SiH$_2$N(CH$_3$)$_2$* → SiHN(CH$_3$)$_2$* + H* on the Si-terminated CoSi$_2$(111) surface was studied in RPBE//rev-vdW-DF2 (remark: not checked against measurements), where its reaction energy with each species adsorbed separately equals 0.03 eV.
the reaction CH3C* + O* → CH2C* + OH* on Mo(321) was studied in RPBE//rev-vdW-DF2 (remark: not checked against measurements), where its reaction energy with each species adsorbed separately equals 0.20 eV.
CH$_3$NH(ads) → CH$_3$(ads) + NH(ads) on Ni(111) was studied in rev-vdW-DF2 (remark: not checked against measurements), where its reaction energy with each species adsorbed separately equals -0.45 eV.
The reaction O-H* + Ru(PhEt)(Et-chd) → O-Ru(PhEt)(Et-chd·H)* (Ru(PhEt)(Et-chd) = (1-ethyl-1,4-cyclohexadiene)(ethylbenzene)ruthenium) at a full inhibitor layer of (dimethylamino)trimethylsilane (bound by SiMe3(NMe2) + H* → SiC3H9* + C2H7N; 2.8 per nm²) on amorphous SiO$_2$ surface bearing 4.1 OH groups per nm² (supercell area of 1.45 nm²) was studied in rev-vdW-DF2//r2SCAN+rVV10 (remark: not checked against measurements; a spectator ligand has slipped on or left its metal; one patch of a glass that a learned potential made; the slab has a lower form), where its energy of the adsorbed products relative to the separated reactants equals 2.46 eV.
Within r2SCAN on r2SCAN+rVV10 geometries, the reaction Ge-O + HF → Ge-F + H-O of one molecule with one Ge-O bond in a-GeO$_2$ (at one 1.76 Å bond picked as typical, with the attacked Ge bonded to O at 1.75, O at 1.76, O at 1.77 and O at 1.77 Å, and the leaving O to 2 Ge at an angle of 126° to the bond) (remark: the same calculation in r2SCAN+rVV10 missed its lab check on reaction energies; a learned potential made the glass; the attacked bond doesn't fully break) is found to have a product-state energy with the free molecule plus empty glass as the zero of energy (negative = more stable) of -0.08 eV.
the reaction Ir(acac)* → Ir* + acac* on Ir(111) (acac: acetylacetonate) was studied in optB88-vdW//rev-vdW-DF2 (remark: this method puts whole depositions too far uphill), where its reaction energy with each species adsorbed separately equals 0.53 eV.
the reaction Ru(cymene)(chd)* + O* → Ru(cyclo[CH2CHCHCHCHCH])(cymene)* + OH* on Ru(10-15) (chd: 1,3-cyclohexadiene, cymene: p-cymene) was studied in optB88-vdW//rev-vdW-DF2 (remark: this method puts whole depositions too far uphill), where its reaction energy with each species adsorbed separately equals -0.17 eV.
Within RPBE//rev-vdW-DF2, the bond scission of adsorbed CH$_3$NH that gives CH$_3$* and NH* on the Al-terminated (110) surface of Al$_3$Ti (remark: not checked against measurements) is found to have a reaction energy with each species adsorbed separately of -0.31 eV.
conversion of the ring species cyclo[C(CH$_2$CH$_3$)CH$_2$CH$_2$CH$_2$CH]* to cyclo[C(CH$_2$CH$_3$)CH$_2$CH$_2$CHCH]* with release of H* onto Al/Ir-terminated IrAl(110) was studied in optB88-vdW//rev-vdW-DF2 (remark: not checked against measurements), where its reaction energy with each species adsorbed separately equals -0.14 eV.
the dissociation step cyclo[C(CH$_2$CH$_3$)(SiCl$_2$)CHCHCHCH]_ads → CpEt_ads + SiCl$_2$_ads on the NiSi(111) slab with Ni and Si in its terminating layer was studied in r2SCAN+rVV10//rev-vdW-DF2 (remark: not checked against measurements), where its reaction energy with each species adsorbed separately equals -0.73 eV.
Within HSE06-D3(BJ)//r2SCAN+rVV10, the etch step F2(g) → F (on a further Si and a further Si) + F (on the site's own Si), with the surface's Si-Si and Si-Si parted (the first reaction of F2 near the Si-Si dimer bond of (*O)(*Si)(*SiH)SiH; O inserted in one of its back bonds) on dimer-reconstructed Si(100)-(2×1) surface with each dimer atom capped by one H (cell area 1.18 nm²) (remark: not checked against measurements) is found to have a reaction energy with the separated reactants as the zero of energy of -6.00 eV.
Within RPBE//rev-vdW-DF2, SiBr$_3$Cl* → SiBr$_2$Cl* + Br* on the Si-terminated TaSi$_2$(10$\bar{1}$2) surface (remark: not checked against measurements) is found to have a reaction energy with each species adsorbed separately of -0.80 eV.